Relaxed structures from a DFT study of a Si vacancy near the interface of SiO2 on relaxed Si0.5Ge0.5(001)

They can include metastable forms and reference structures, such as a clean host or a free molecule. Learned potentials proposed many of the starting structures, and made any amorphous part.

A periodic cell (Ge94H8O144Si177, charge -1, net moment 1 μB), relaxed in HSE06:
423
Lattice="11.1006 11.1006 0 -11.1006 11.1006 0 0.0499 0.6202 30.3851" pbc="T T T"
O -0.675 5.547 0.129
O -0.694 16.676 0.139
O -0.154 11.466 0.337
O -0.137 0.352 0.36
O -5.738 9.177 0.412
O 5.371 9.182 0.423
O 3.542 10.964 0.448
Ge 1.681 7.319 0.502
O -7.559 10.962 0.489
Ge -4.464 12.262 0.534
Ge 6.652 12.258 0.533
Ge 1.672 18.429 0.516
Si 4.696 4.789 0.729
Si 4.694 15.896 0.726
Si 0.967 1.471 0.811
Si -4.484 6.306 0.765
Si -1.175 10.278 0.818
Si 9.932 10.274 0.84
Si 0.96 12.574 0.793
Si -4.483 17.403 0.768
Si -1.581 4.456 0.919
Si -1.583 15.565 0.921
Si -5.254 8.31 1.724
Si 5.853 8.303 1.726
Si 2.709 11.427 1.818
Si 2.851 5.74 1.897
Ge 0.098 8.567 1.934
Si -8.389 11.435 1.856
Ge -5.479 14.03 1.938
Ge 5.63 14.033 1.918
Si 2.849 16.848 1.9
Ge 0.091 19.66 1.969
Ge -0.117 3.048 2.116
Si -2.872 11.272 2.053
Si 8.237 11.27 2.068
Ge -0.121 14.149 2.099
Si -2.902 5.654 2.335
Si -2.907 16.751 2.349
Ge -6.871 7.194 3.244
Ge 4.227 7.196 3.232
Si 1.454 4.397 3.332
Si -4.118 9.744 3.302
Si 6.989 9.737 3.305
Si -9.568 9.9 3.32
Si 1.534 9.903 3.291
Ge -6.98 12.712 3.332
Ge 4.121 12.702 3.284
Si 1.455 15.482 3.312
Ge -1.378 7.185 3.359
Ge -1.507 12.691 3.45
Ge -1.384 18.273 3.4
Ge -1.503 1.59 3.473
Si 6.938 15.267 3.549
Si -4.169 15.267 3.565
Ge 5.534 11.188 4.628
Ge 0.04 0.137 4.71
Si 2.781 3.024 4.748
Ge 5.506 5.693 4.74
Ge 0.037 5.754 4.739
Si -8.243 8.538 4.721
Si 2.85 8.535 4.696
Ge -5.551 11.189 4.663
Ge 0.025 11.231 4.674
Si 2.785 14.096 4.706
Ge 0.035 16.8 4.745
Ge 5.518 16.784 4.741
Si -2.732 8.533 4.769
Si 8.348 8.528 4.806
Si -2.777 2.934 4.94
Si -2.774 14.02 4.936
Ge 1.431 1.576 6.116
Ge -4.094 7.077 6.11
Ge 6.963 7.079 6.148
Ge 1.411 7.217 6.129
Si -6.933 9.889 6.128
Si -1.34 9.853 6.118
Si 4.136 9.912 6.092
Si 9.724 9.898 6.142
Ge 1.45 12.639 6.072
Si 4.112 15.435 6.136
Ge 1.467 18.22 6.109
Si -1.368 4.374 6.158
Si 4.102 4.39 6.173
Ge -4.143 12.557 6.19
Ge 6.926 12.558 6.153
Si -1.366 15.425 6.186
Ge 0.034 2.994 7.524
Si -2.716 5.728 7.54
Si 2.732 5.771 7.528
Ge -5.508 8.523 7.495
Ge 5.526 8.555 7.498
Si 2.666 11.118 7.485
Si -8.302 11.249 7.505
Si -2.696 11.178 7.525
Si 8.343 11.216 7.538
Ge 0.058 14.016 7.52
Ge 5.521 14.032 7.508
Ge -5.555 14.072 7.504
Si -2.757 16.781 7.534
Si 2.774 16.785 7.527
Ge 0.034 19.625 7.516
Ge 0.256 8.842 7.63
Ge -1.302 7.224 8.83
Si -4.106 4.315 8.873
Si 1.425 4.366 8.912
Ge 3.975 7.296 8.921
Si -9.652 9.886 8.904
Si -4.084 9.858 8.898
Si 6.967 9.871 8.901
Ge -1.206 12.457 8.928
Ge 4.059 12.578 8.861
Ge -6.959 12.666 8.913
Ge 9.706 12.663 8.893
Si -4.108 15.401 8.903
Si 1.437 15.402 8.904
Ge -1.402 18.205 8.909
Ge 4.162 18.205 8.877
Ge 5.496 5.759 10.241
Si 2.786 2.998 10.281
Ge -0.008 5.721 10.273
Si -2.747 8.497 10.274
Si 8.311 8.519 10.277
Ge 0.377 10.852 10.291
Ge -5.496 11.243 10.271
Ge 5.557 11.253 10.28
Si -2.664 13.976 10.255
Si 2.793 14.04 10.284
Si 8.351 14.071 10.277
Ge 0.011 16.753 10.276
Ge 5.569 16.773 10.26
Si 2.806 19.607 10.281
Ge 0.034 22.353 10.292
Si 2.535 8.795 10.369
Si -1.368 9.826 11.642
Si -6.917 9.878 11.639
Si 4.151 15.419 11.648
Si -1.42 20.979 11.627
Si -1.401 4.328 11.665
Ge -4.124 7.091 11.658
Ge 1.42 7.097 11.687
Si 4.151 9.909 11.689
Ge 1.474 12.613 11.688
Ge -9.65 12.695 11.691
Ge -4.066 12.658 11.679
Ge 6.996 12.675 11.679
Si -1.392 15.378 11.665
Si -6.956 15.461 11.651
Ge -4.149 18.202 11.666
Ge 1.443 18.157 11.654
Si -2.783 5.662 13.036
Si -2.689 11.223 13.038
Si 8.367 11.238 13.047
Si -8.243 11.257 13.012
Ge -5.487 14.151 13.023
Si -2.782 16.751 13.007
Ge -0.029 19.576 12.968
Ge 0.025 3.01 13.1
Si 2.778 5.654 13.082
Ge -0.057 8.441 13.056
Ge -5.555 8.498 13.062
Ge 5.526 8.503 13.078
Si 2.883 11.285 13.096
Ge 0.038 14.059 13.087
Ge 5.599 14.143 13.06
Si 2.785 16.728 13.07
Si 1.401 20.976 14.242
Si 1.399 9.874 14.274
Si -4.05 9.828 14.386
Si 7.027 9.839 14.403
Ge -6.83 12.683 14.398
Ge -1.393 18.098 14.388
Ge -1.411 6.971 14.459
Ge 4.066 7.098 14.474
Ge -1.386 12.659 14.474
Ge 4.282 12.698 14.473
Ge 9.704 12.675 14.462
Si 1.461 15.394 14.54
Si -4.155 15.537 14.491
Si 6.941 15.539 14.506
Ge 4.073 18.19 14.453
Si 1.453 4.318 14.554
Si 2.614 8.523 15.745
Si 2.616 19.621 15.714
Ge 0.098 22.308 15.742
Si -2.728 8.455 15.783
Ge -5.37 11.235 15.777
Ge 0.096 11.203 15.774
Ge 5.729 11.227 15.828
Si -2.778 14.125 15.794
Si 8.319 14.125 15.805
Si -2.716 19.554 15.754
Ge 5.521 5.833 15.946
Si -8.262 13.966 15.869
Si 2.828 13.978 15.911
Ge 0.049 16.827 15.935
Ge 0.05 5.714 15.983
Ge 5.514 16.939 15.955
Ge -7.342 10.257 16.834
Ge 3.75 10.258 16.873
Si -9.075 11.949 16.944
Si -0.907 20.507 16.928
Si -0.913 9.402 16.952
Si 2.018 11.953 16.974
Si 0.819 7.743 17.097
Si -3.968 12.656 17.144
Si 0.821 18.846 17.074
Si 7.135 12.659 17.163
Si -6.876 15.354 17.227
Ge -1.279 4.131 17.338
Si -4.156 7.311 17.271
Si 6.959 7.305 17.254
Ge -1.274 15.249 17.311
Si 4.217 15.372 17.25
H -0.31 3.052 17.838
H -0.287 14.178 17.796
O -2.75 12.031 18.083
O 8.357 12.048 18.104
O -3.456 6.194 18.216
O -3.452 17.288 18.204
O 3.277 5.057 18.349
O -4.735 8.441 18.326
O 6.387 8.44 18.309
H -7.15 9.877 18.297
H 3.933 9.88 18.337
Si -5.614 13.727 18.392
Si 5.486 13.738 18.399
O 3.288 16.182 18.383
O -1.311 9.848 18.494
O -1.302 20.959 18.468
O -9.273 11.851 18.605
O 1.824 11.857 18.636
O 1.038 7.65 18.749
O 1.033 18.746 18.727
O -6.781 12.647 18.801
O 4.318 12.656 18.806
Si -2.299 16.543 19.047
Si -2.305 5.444 19.058
Si -2.199 10.999 19.196
Si 8.914 10.997 19.193
O 0.877 5.18 19.513
Si -8.216 12.644 19.54
O 0.878 16.289 19.529
O 2.23 2.998 19.626
Si 2.361 4.577 19.596
O -1.273 6.579 19.608
Si 2.889 12.656 19.555
O 2.235 14.111 19.636
Si 2.363 15.69 19.619
O -1.275 17.683 19.6
Si 0.324 6.67 19.818
Si -4.558 9.088 19.797
Si 6.558 9.077 19.787
O -3.519 10.317 19.845
O 7.602 10.301 19.841
O -4.955 14.206 19.794
O 6.144 14.211 19.804
Si 0.322 17.781 19.812
O -6.001 9.617 20.337
O 5.114 9.608 20.324
O -1.268 11.763 20.3
O 9.847 11.751 20.302
O -3.006 15.852 20.341
O -3.009 4.759 20.356
Si -4.44 15.296 20.846
O -4.046 7.971 20.87
O 7.061 7.958 20.862
Si 6.658 15.301 20.856
O -5.555 16.462 20.925
O 5.543 16.468 20.93
O 2.966 5.012 21.018
O -7.953 12.112 21.027
O 3.163 12.131 21.043
O 2.96 16.114 21.049
O 3.899 7.42 21.106
O 3.891 18.521 21.109
O 0.661 7.108 21.331
O 0.651 18.235 21.324
Si 4.175 5.898 21.569
Si -6.788 8.909 21.57
Si 4.324 8.909 21.56
Si 4.176 17.004 21.581
Si -0.688 11.4 21.774
Si 10.409 11.397 21.784
O -8.084 9.732 22.037
O 3.03 9.737 22.024
O -1.176 9.885 22.009
O -10.192 11.413 22.041
O 0.914 11.409 22.022
O -1.179 20.984 22.023
Si -8.595 11.261 22.227
Si 2.511 11.263 22.225
O -4.276 14.554 22.26
O 6.82 14.557 22.267
Si -4.275 7.965 22.474
Si 6.83 7.954 22.465
O -5.688 8.724 22.767
O 5.425 8.728 22.757
Si 0.512 6.877 22.916
O -1.342 12.378 22.87
O 9.742 12.374 22.871
Si 0.519 17.991 22.911
O -4.272 6.459 23.036
O -4.29 17.55 23.031
O 4.155 5.78 23.181
O 4.176 16.893 23.192
O -0.117 5.44 23.283
O -3.108 8.704 23.256
O 8.006 8.67 23.254
Si -1.57 9.102 23.349
O -0.117 16.554 23.272
Si -1.567 20.199 23.363
O -0.519 7.924 23.55
O 1.941 18.146 23.642
O -0.493 19.042 23.571
O 1.928 7.048 23.658
O -8.052 11.757 23.666
O 3.042 11.751 23.672
Si -4.592 14.141 23.783
Si 6.5 14.144 23.789
O -5.979 13.342 23.912
O 5.107 13.353 23.913
O -1.374 3.466 24.21
Si -1.861 13.067 24.228
Si 9.22 13.063 24.227
O -1.341 14.567 24.219
O -3.469 13.094 24.272
O 7.611 13.085 24.277
Si 3.179 6.319 24.357
Si 3.185 17.423 24.358
Si -1.038 4.983 24.529
Si -3.98 5.915 24.535
Si -1.029 16.093 24.523
Si -3.982 17.01 24.529
O -1.515 10.009 24.644
O -2.382 5.857 24.699
Si -7.094 12.515 24.732
Si 4.002 12.513 24.733
O -4.585 15.51 24.664
O 6.517 15.515 24.668
O -2.383 16.953 24.681
O -1.545 21.107 24.66
O 2.736 5.062 25.248
O 2.736 16.159 25.238
O 3.93 7.395 25.29
O 3.922 18.499 25.303
O -7.999 13.59 25.513
O 3.097 13.585 25.519
O -4.609 6.967 25.598
O -1.333 12.355 25.579
O 9.756 12.359 25.579
O -4.604 18.061 25.598
O -6.432 11.526 25.843
O 4.673 11.524 25.839
O -0.24 5.096 25.917
Si -0.967 10.816 25.884
Si 10.117 10.82 25.892
O -0.237 16.231 25.914
O 0.637 10.638 26.018
O 0.62 21.739 26.019
Si 3.148 3.899 26.276
Si -5.938 7.574 26.325
Si 5.165 7.569 26.319
Si 3.145 15 26.272
O -5.868 9.133 26.762
O 5.234 9.128 26.753
O -6.517 15.279 26.955
O 4.578 15.283 26.954
Si -6.626 10.527 27.119
Si 4.486 10.526 27.117
O -1.645 10.231 27.23
O 9.444 10.249 27.247
O -8.218 10.289 27.292
O 2.894 10.298 27.306
Si -9.686 10.908 27.408
Si 1.421 10.909 27.412
O 2.13 3.855 27.499
Si -0.507 5.033 27.501
O 2.121 14.963 27.49
Si -0.506 16.146 27.496
O 4.942 6.689 27.656
O -9.75 12.486 27.676
O 1.345 12.487 27.678
O 4.945 17.793 27.661
O -2.009 5.54 27.838
O -2.008 16.654 27.837
O -0.318 14.618 28.04
O -0.309 3.512 28.061
Si -5.958 16.247 28.118
Si 5.138 16.248 28.119
O 0.559 6.038 28.197
O 0.559 17.14 28.213
Si 1.161 2.854 28.286
Si 1.152 13.961 28.275
O -4.409 15.816 28.266
O 6.685 15.811 28.272
O -6.121 11.135 28.55
O 5.011 11.127 28.542
Si -0.954 9.691 28.589
O 0.606 10.163 28.59
Si -0.956 20.8 28.597
O 0.604 21.27 28.593
O -0.897 8.097 28.745
O -0.898 19.204 28.735
Si -3.141 5.391 28.981
Si -3.138 16.498 28.979
Si 0.159 7.041 29.407
Si 0.152 18.153 29.413
O 4.404 4.986 29.545
O 4.394 16.093 29.544
O -3.67 6.787 29.655
H -3.71 13.41 29.676
H 7.427 13.386 29.677
O -3.67 17.89 29.658
O 1.566 2.816 29.839
O -1.779 10.32 29.816
O 9.33 10.314 29.839
O 1.554 13.934 29.828
O -2.53 4.436 30.154
Si -6.06 11.256 30.194
Si 5.054 11.254 30.186
O -2.528 15.544 30.153
H 2.762 8.93 30.348
H 2.743 20.054 30.371

A periodic cell (Ge94H8O144Si177, charge -2), relaxed in HSE06:
423
Lattice="11.1006 11.1006 0 -11.1006 11.1006 0 0.0499 0.6202 30.3851" pbc="T T T"
O -0.633 5.524 0.136
O -0.622 16.62 0.148
O -0.11 0.359 0.349
O 5.393 9.172 0.423
O -0.132 11.453 0.353
Ge 1.708 7.315 0.524
O -5.673 9.194 0.463
O -7.53 10.947 0.457
O 3.562 10.953 0.475
Ge 6.665 12.256 0.541
Ge 1.716 18.414 0.528
Ge -4.418 12.254 0.557
Si 4.725 4.788 0.744
Si 4.724 15.897 0.742
Si 0.995 1.474 0.814
Si -4.454 6.307 0.787
Si -1.15 10.268 0.849
Si 9.959 10.28 0.828
Si 0.981 12.562 0.809
Si -4.457 17.401 0.783
Si -1.555 4.451 0.932
Si -1.552 15.545 0.935
Si 5.871 8.303 1.738
Si -5.203 8.307 1.767
Si -8.354 11.421 1.832
Si 2.731 11.425 1.844
Si 2.881 5.738 1.918
Ge -5.445 14.025 1.942
Ge 5.647 14.031 1.936
Si 2.884 16.838 1.927
Ge 0.129 8.563 1.965
Ge 0.123 19.662 1.952
Ge -0.094 3.04 2.126
Si -2.835 11.259 2.096
Si 8.263 11.268 2.065
Ge -0.095 14.127 2.131
Si -2.866 5.659 2.353
Si -2.871 16.749 2.35
Si 1.485 4.379 3.339
Ge -6.843 7.206 3.259
Ge 4.256 7.194 3.259
Si 7.013 9.741 3.308
Si -9.547 9.903 3.31
Si 1.571 9.892 3.325
Ge -6.946 12.68 3.311
Ge 4.142 12.701 3.311
Si 1.481 15.468 3.343
Ge -1.336 7.18 3.399
Si -4.046 9.726 3.368
Ge -1.35 18.282 3.386
Ge -1.482 1.585 3.478
Ge -1.463 12.665 3.504
Si -4.132 15.261 3.564
Si 6.965 15.272 3.558
Ge 5.563 11.185 4.646
Si 2.812 2.981 4.729
Ge -5.543 5.706 4.748
Ge 5.54 5.672 4.75
Si -8.229 8.546 4.723
Si 2.888 8.54 4.74
Ge -11.044 11.227 4.711
Ge -5.523 11.173 4.668
Ge 0.092 11.216 4.743
Ge 0.053 16.811 4.744
Ge 0.077 5.73 4.758
Si 8.373 8.519 4.795
Si 2.813 14.089 4.755
Si -2.75 2.934 4.945
Si -2.633 8.535 4.864
Si -2.749 14.016 4.951
Ge 1.448 1.562 6.115
Si 4.139 4.322 6.147
Ge -4.053 7.081 6.146
Ge 1.523 7.114 6.148
Si -6.917 9.889 6.133
Si 4.215 9.891 6.133
Si 9.727 9.897 6.141
Si 4.143 15.473 6.142
Ge -4.108 18.18 6.137
Ge 1.475 18.236 6.112
Si -1.337 4.359 6.175
Ge -4.118 12.535 6.188
Ge 1.478 12.641 6.156
Ge 6.951 12.57 6.162
Si -1.352 15.447 6.184
Si -1.216 9.862 6.262
Ge 0.054 2.971 7.539
Si 2.843 5.684 7.547
Ge -5.489 8.53 7.505
Ge 5.518 8.452 7.538
Si -8.291 11.241 7.513
Si 8.339 11.203 7.547
Ge -5.53 14.038 7.507
Ge 0.059 14.062 7.538
Ge 5.594 14.111 7.497
Si -2.758 16.779 7.538
Si 2.788 16.812 7.531
Ge 0.03 19.628 7.523
Si -2.674 5.721 7.563
Si -2.679 11.193 7.561
Si 2.874 11.231 7.558
Ge 0.296 8.554 7.727
Si -4.065 4.342 8.897
Si 1.445 4.345 8.911
Ge -6.927 7.122 8.89
Si -9.653 9.886 8.909
Si -4.071 9.86 8.918
Si 6.936 9.857 8.882
Ge -1.324 12.618 8.938
Ge 9.705 12.65 8.893
Ge -6.953 12.655 8.922
Ge 4.187 12.722 8.89
Si -4.15 15.43 8.909
Si 1.439 15.447 8.915
Ge -1.422 18.221 8.912
Ge -1.289 7.117 8.956
Ge 3.842 7.328 9.008
Si 1.948 9.796 9.235
Ge 5.426 5.762 10.187
Si 2.791 2.985 10.293
Si -2.722 8.519 10.295
Si 8.274 8.523 10.277
Ge -5.492 11.244 10.286
Ge 0.177 11.177 10.302
Ge 5.514 11.225 10.28
Si -2.742 14.056 10.273
Si 2.796 14.096 10.293
Si 8.359 14.058 10.288
Ge -0.008 16.781 10.284
Ge 5.589 16.8 10.271
Si 2.805 19.616 10.29
Ge 0.028 22.345 10.302
Ge 0.108 5.704 10.377
Si 3.782 9.897 11.35
Ge 1.717 7.209 11.515
Ge 6.86 7.115 11.626
Si -1.344 9.864 11.65
Si 9.656 9.875 11.621
Si -1.381 4.312 11.673
Si 4.126 4.364 11.665
Ge -4.105 7.11 11.677
Si -6.92 9.882 11.652
Ge -9.656 12.688 11.697
Ge -4.08 12.671 11.7
Ge 1.419 12.741 11.721
Ge 6.975 12.659 11.67
Si -1.444 15.439 11.675
Si 4.155 15.458 11.656
Ge 1.431 18.175 11.663
Ge 0.051 8.396 12.919
Ge 5.294 8.546 12.876
Si -2.764 5.661 13.035
Si -2.699 11.223 13.043
Si 8.33 11.224 13.04
Si -8.253 11.257 13.024
Si 2.812 11.277 12.999
Ge 5.591 14.147 13.044
Ge -5.516 14.152 13.032
Si -2.854 16.8 12.999
Ge -0.054 19.587 12.973
Ge 0.008 2.984 13.118
Si 2.692 5.622 13.07
Ge -5.559 8.506 13.076
Ge -0.013 14.143 13.113
Si 2.773 16.75 13.078
Si 1.366 9.879 14.23
Si 1.38 20.983 14.247
Si 6.895 9.818 14.284
Ge -1.369 7.016 14.392
Ge 4.006 7.087 14.413
Si -4.062 9.842 14.4
Ge -6.852 12.686 14.418
Ge 4.24 12.678 14.4
Ge -1.438 18.111 14.379
Ge -1.406 12.678 14.472
Ge 9.675 12.654 14.461
Si 6.937 15.543 14.49
Si -4.189 15.55 14.492
Ge 4.059 18.204 14.463
Si 1.435 4.289 14.57
Si 1.435 15.431 14.551
Si 2.587 8.53 15.706
Ge 0.079 11.204 15.747
Si -2.803 19.578 15.692
Si 2.585 19.625 15.72
Si -2.722 8.45 15.756
Ge -5.393 11.233 15.794
Ge 5.692 11.225 15.771
Si -2.809 14.133 15.788
Si 8.302 14.125 15.795
Ge 0.075 22.31 15.752
Ge 5.477 5.864 15.921
Si -8.297 13.95 15.895
Si 2.806 13.966 15.872
Ge 0.01 16.847 15.932
Ge 5.51 16.938 15.943
Ge 0.033 5.728 15.957
Ge -7.366 10.248 16.849
Ge 3.727 10.255 16.839
Si -0.925 9.409 16.938
Si -0.976 20.511 16.891
Si -9.097 11.936 16.969
Si 1.999 11.948 16.952
Si 0.805 7.751 17.082
Si 7.108 12.647 17.127
Si -3.988 12.665 17.15
Si 0.767 18.861 17.064
Si 6.923 7.321 17.232
Si -6.901 15.366 17.213
Si 4.208 15.354 17.212
Ge -1.299 4.15 17.317
Si -4.156 7.316 17.252
Ge -1.301 15.253 17.297
H -0.324 3.076 17.821
H -0.311 14.189 17.789
O 8.325 12.043 18.088
O -2.771 12.053 18.104
O -3.469 6.209 18.22
O -3.456 17.321 18.184
O -4.737 8.453 18.306
O 6.361 8.452 18.303
H -7.178 9.857 18.31
H 3.924 9.885 18.305
O 3.267 5.056 18.362
Si -5.638 13.741 18.381
Si 5.469 13.726 18.372
O 3.28 16.158 18.354
O -1.365 20.94 18.444
O -1.323 9.866 18.481
O -9.292 11.837 18.635
O 1.807 11.857 18.619
O 1.025 7.652 18.74
O 0.989 18.765 18.719
O -6.805 12.658 18.789
O 4.304 12.654 18.808
Si -2.317 5.45 19.05
Si -2.321 16.551 19.026
Si -2.211 11.005 19.194
Si 8.88 10.993 19.177
O 0.867 5.182 19.523
Si -8.229 12.646 19.546
Si 2.87 12.649 19.544
O 0.866 16.286 19.474
O 2.205 2.996 19.639
Si 2.349 4.574 19.603
O -1.283 6.58 19.613
O 2.216 14.105 19.638
Si 2.348 15.682 19.586
O -1.293 17.671 19.615
Si 0.315 6.674 19.811
Si -4.565 9.086 19.781
Si 6.528 9.088 19.778
O -3.523 10.311 19.849
O 7.567 10.317 19.846
O -5.007 14.215 19.802
O 6.138 14.221 19.767
Si 0.307 17.769 19.793
O -6.006 9.618 20.328
O 5.083 9.612 20.322
O 9.832 11.734 20.285
O -1.285 11.755 20.316
O -3.034 15.852 20.314
O -3.025 4.768 20.351
Si -4.461 15.304 20.836
Si 6.642 15.299 20.833
O -4.062 7.962 20.854
O 7.037 7.974 20.858
O -5.559 16.485 20.933
O 5.519 16.458 20.927
O 2.96 5 21.028
O -7.939 12.124 21.036
O 3.138 12.122 21.035
O 2.933 16.126 21.017
O 3.864 7.421 21.098
O 3.879 18.527 21.095
O 0.654 7.109 21.33
O 0.669 18.182 21.311
Si 4.161 5.905 21.565
Si -6.794 8.912 21.558
Si 4.293 8.909 21.554
Si 4.15 17.005 21.561
Si -0.707 11.392 21.788
Si 10.411 11.385 21.762
O -8.087 9.738 22.032
O 3 9.735 22.027
O -1.17 9.871 22.029
O -10.191 11.433 22.026
O 0.894 11.424 22.04
O -1.136 20.958 22
Si -8.594 11.269 22.224
Si 2.491 11.264 22.224
O 6.804 14.54 22.241
O -4.28 14.564 22.252
Si -4.286 7.954 22.456
Si 6.814 7.985 22.461
O -5.695 8.719 22.756
O 5.39 8.723 22.754
Si 0.508 6.861 22.912
O 9.723 12.339 22.859
O -1.378 12.351 22.892
Si 0.496 17.937 22.892
O -4.287 6.447 23.019
O -4.255 17.585 23.035
O 4.161 5.797 23.178
O -3.115 8.683 23.242
O 7.966 8.766 23.232
O 4.133 16.899 23.173
O -0.119 5.42 23.273
O -0.105 16.487 23.268
Si -1.574 20.178 23.328
Si -1.577 9.077 23.357
O -0.594 18.939 23.497
O -0.529 7.897 23.557
O 1.92 7.031 23.665
O 3.028 11.749 23.673
O -8.056 11.752 23.673
O 1.893 18.142 23.669
Si 6.491 14.132 23.763
Si -4.608 14.156 23.772
O -5.99 13.344 23.899
O 5.113 13.316 23.893
O -1.31 3.422 24.23
Si 9.227 13.038 24.221
Si -1.882 13.044 24.253
O -3.487 13.121 24.285
O 7.622 13.103 24.268
O -1.307 14.522 24.275
Si 3.183 6.316 24.359
Si 3.162 17.428 24.356
Si -1.032 4.957 24.523
Si -3.996 5.893 24.513
Si -1.018 16.06 24.533
Si -3.979 17.015 24.524
O -4.62 15.529 24.646
O 6.476 15.503 24.641
O -1.45 21.042 24.646
O -2.399 5.798 24.674
O -1.537 9.957 24.672
Si -7.089 12.508 24.733
Si 4 12.503 24.728
O -2.384 16.904 24.684
O 2.757 5.05 25.246
O 3.931 7.389 25.299
O 2.748 16.165 25.255
O 3.916 18.506 25.287
O -7.985 13.579 25.53
O 3.117 13.593 25.514
O -4.613 6.95 25.581
O -1.387 12.308 25.602
O 9.735 12.304 25.569
O -4.594 18.069 25.596
O -6.41 11.524 25.841
O 4.664 11.517 25.842
O -0.243 5.117 25.914
Si -0.992 10.778 25.905
Si 10.152 10.78 25.884
O -0.222 16.244 25.916
O 0.615 10.624 26.03
O 0.659 21.754 26.027
Si 3.167 3.894 26.284
Si -5.939 7.568 26.308
Si 5.172 7.567 26.322
Si 3.164 15.001 26.28
O -5.857 9.126 26.745
O 5.231 9.126 26.759
O -6.501 15.273 26.969
O 4.596 15.279 26.968
Si -6.594 10.527 27.123
Si 4.478 10.521 27.123
O 9.481 10.188 27.231
O -1.657 10.197 27.259
O -8.186 10.314 27.317
O 2.885 10.293 27.303
Si -9.662 10.917 27.424
Si 1.412 10.905 27.415
O 2.141 3.859 27.5
Si -0.494 5.05 27.501
O 2.143 14.951 27.501
Si -0.485 16.155 27.5
O 4.945 17.793 27.647
O 4.96 6.684 27.658
O -9.75 12.491 27.704
O 1.344 12.485 27.671
O -1.985 16.66 27.848
O -1.993 5.557 27.85
O -0.299 14.626 28.043
O -0.298 3.528 28.059
Si -5.937 16.245 28.129
Si 5.154 16.256 28.125
O 0.58 6.052 28.192
O 0.587 17.148 28.204
Si 1.17 2.867 28.296
Si 1.165 13.956 28.282
O -4.387 15.816 28.275
O 6.704 15.83 28.276
O 5.001 11.121 28.549
Si -0.95 9.681 28.619
O 0.607 10.165 28.603
O -6.058 11.107 28.555
Si -0.929 20.78 28.603
O 0.631 21.251 28.593
O -0.882 8.089 28.782
O -0.875 19.19 28.793
Si -3.124 5.405 28.994
Si -3.116 16.498 28.991
Si 0.189 7.036 29.423
Si 0.195 18.133 29.433
O 4.428 4.99 29.556
O 4.418 16.109 29.555
O -3.651 6.8 29.669
H -3.634 13.382 29.705
H 7.425 13.395 29.68
O -3.648 17.889 29.669
O 1.579 2.843 29.846
O 9.353 10.332 29.821
O 1.565 13.917 29.834
O -1.766 10.311 29.851
O -2.517 4.447 30.167
Si -6.011 11.249 30.202
Si 5.067 11.246 30.196
O -2.502 15.54 30.16
H 2.783 8.929 30.365
H 2.796 20.024 30.369
